Simulation summary

- one W atom on free-standing monolayer 1H-MoTe2 with one Mo vacancy: RPBE on r2SCAN+rVV10 geometries (remark: the same calculation in r2SCAN+rVV10 missed its lab check) maximum binding energy over all sites, relative to the free atom (positive = bound) 10.82 eV, transition-state energy relative to the isolated atom, for passage through the sheet -3.28 eV, energy relative to an adatom on the pristine sheet at its deepest site -9.76 eV, energy of the penetration transition state referenced to the adatom on the pristine sheet -2.22 eV
- bare Co(0001), F atom (in F5Mo; bonded to Mo, and to 2 Co of the surface; one of 2 alike) of the adsorbed product of the step MoF6 → MoF5* + F*, coverage 1.19 per nm²: r2SCAN ΔSCF on r2SCAN+rVV10 geometries (remark: not checked against measurements; the product may have lower forms) ΔBE(F 1s) vs. F bonded to Mo in MoF6(g) (adsorbate-free surface work function Φ added) -4.33 eV, F 1s initial-state shift vs. Mo-bound F in MoF6(g), adsorbate-free surface work function added -1.57 eV, F 1s core-level shift minus its initial-state part, both relative to F bonded to Mo in gas-phase MoF6 and with the adsorbate-free surface work function added -2.76 eV
- macedonite (O3PbTi), Si replacing Ti: r²SCAN (remark: this charge state isn't settled) shortest Si–O separation, defect charge +2 1.65 Å, off-centre displacement of the Si atom at charge +2 0.03 Å
- bare Cu(111), reaction AlEt3 → C6H14Al* + H* (by C-H scission; AlEt3 = triethylaluminium), 0.88 nm² cell: RPBE//r2SCAN+rVV10 (remark: not checked against measurements) annealed-surface reaction energy, separated reactants to adsorbed products 1.19 eV
- perovskite SrZrO3 with 4 Sr replaced by Ca in a supercell of 8 formula units, one quasi-random atomic arrangement, vanishing stress tensor, symmetry Pm, pseudo-cubic axes a, b, c from shortest to longest: LDA (remark: the same calculation in r2SCAN+rVV10 missed its lab check; the perovskite cell's tilts and polarity may come from its cation order; the cell is polar, so this may be a frozen ferroelectric's response) soft-mode frequency ω_s in the a direction 57 1/cm, wavenumber of the soft transverse optical phonon polarised along b 164 1/cm, polar soft-mode frequency ω_SM along c 211 1/cm, a-axis soft-mode contribution normalized to the a-axis ionic dielectric constant 0.13, relative contribution of the soft mode to the lattice dielectric constant along b 0.12, fractional soft-mode contribution to ε_ion along c 0.11
- densified amorphous SiO2, one CH4 molecule, at one cell's bottleneck, in a ring of 10 Si and 10 O atoms, centred 2.04 Å from the nearest atom of the undisturbed glass, closest contact H to O 2.18 Å: r2SCAN on r2SCAN+rVV10 geometries (remark: not checked against measurements; the glass is a bond-switching model) activation energy for permeation, from the gas phase to the top of the easiest path through the glass 2.33 eV, migration energy E_m (deepest site to the peak of the lowest-barrier path across the glass) 2.24 eV
- step Si2H6* + F* → SiH3SiH2* + HF* on Mo(110) with a preadsorbed F coverage of 10.7 nm⁻², 1.12 nm² of surface per periodic cell: optB88-vdW//rev-vdW-DF2 (remark: the same calculation in rev-vdW-DF2 missed its lab check on clean surfaces' barriers; an adsorbed state may be short-lived; the layer rearranges into a higher form than its reference, and a lower one may exist; the layer has a lower arrangement that the search missed) reverse reaction barrier with respect to separately adsorbed products 1.65 eV
- beta-N4Si3, Si–Mg defect pair (Si_N–Mg_Si), charge -2, C1 but nearly Cs symmetry, local vibrational mode: the 2nd highest of 4 found about its light atoms, mostly of atoms other than the defect's Mg: HSE06 at r2SCAN's lattice (remark: further local modes may be missing) mode frequency (harmonic) 1203 1/cm
- Cl substituting for Co at the Σ3 (112)[1-10] symmetric tilt boundary in fluorite CoSi2, Co substitutional site, 3.2 Å off the boundary plane, 1 solute/1.04 nm²: r²SCAN (remark: not checked against measurements) segregation energy relative to a substitutional site in bulk CoSi2 (negative = favorable segregation) 0.81 eV
- free-standing HfO2 slab (parent phase: tetragonal P42/nmc, orientation: (101), cation layers: 8), 4 oxygen per 45 Å² of each face exchanged for 2 fluorine apiece, indices for lattice parameters 3.6, 3.6 and 5.2 Å: one-shot HSE06 on r2SCAN+rVV10 orbitals and geometries (remark: not checked against measurements; it may have no barrier to the lower form; only metastable) specific surface energy (mean of both faces, relative to the crystal and free HF and H2O at 0 K) -0.8 J/m², relative energy ΔE with the bulk m-phase (P21/c) and isolated HF and H2O at 0 K as reference states 13.1 meV per cation, formation energy of the F-substituted slab from the clean slab and HF with loss of H2O, per O replaced by 2 F (negative if favourable) -1.407 eV, ionisation energy minus that of the adsorbate-free film (taken from the bulk valence band edge, mean of both sides) 0.54 eV
- O vacancy in amorphous In–Ga–Zn–O with a cation ratio In:Ga:Zn of 10:1:1: r²SCAN (remark: a learned potential made the glass; not checked against measurements; the RPA puts such levels lower in energy; some of its traps are shallow in r2SCAN, and may ionise in a larger cell) inter-sample standard deviation of the +2/0 thermodynamic charge transition level, between the lowest-energy sites of each charge state 0.14 eV
- Si(110), with one H on each top Si atom, etch step (*Si)(*SiH)2SiF + HF(g) + H2O(g) → (*SiH)2SiF2 + *SiH + H2O(g) (HF breaking the Si-Si back bond, with H2O as the proton's relay), 1.25 nm² cell: r2SCAN+rVV10 shift in the out-of-plane dipole per cell relative to the pre-step surface (positive toward vacuum, after reaction and loss of any volatile product) -0.15 e Å
- gas-phase reaction MoCl4 → MoCl3 + Cl: a collision-limit estimate on ωB97M(2)//PBE0-D3(BJ) (remark: not checked against measurements) log10 of the upper limit to the high-pressure-limit rate constant (s⁻¹) at 200 °C -19.5, log10 of the upper limit to the high-pressure-limit rate constant (s⁻¹) at 300 °C -13.1, log10 of the upper limit to the high-pressure-limit rate constant (s⁻¹) at 400 °C -8.6
- gas-phase reaction SnH3(NMe2) → SnH3 + NMe2: a collision-limit estimate on ωB97M-V//PBE0-D3(BJ) (remark: not checked against measurements) log10 of the upper limit to the high-pressure-limit rate constant (s⁻¹) at 200 °C -8.8, log10 of the upper limit to the high-pressure-limit rate constant (s⁻¹) at 300 °C -4.1, log10 of the upper limit to the high-pressure-limit rate constant (s⁻¹) at 400 °C -0.8
- surface obtained from bare monoclinic ZrO2(-111) by removing 3.0 O per nm² and filling the vacated sites with S, simulation cell with a 1.33 nm² cross-section parallel to the surface: r2SCAN+rVV10 mean net atomic charge (Bader) of added S with 3 Zr neighbors -1.19 e, average S–Zr distance for added S with 3 bonded Zr neighbours 2.610 Å
- reactant complex of the gas-phase abstraction MoH2Cp2 + O → MoHCp2 + OH, in the S = 1 spin state: ωB97M-V//ωB97X-D3(BJ) (remark: not checked against measurements) enthalpy change from the free reactants at 298 K -116.8 kJ/mol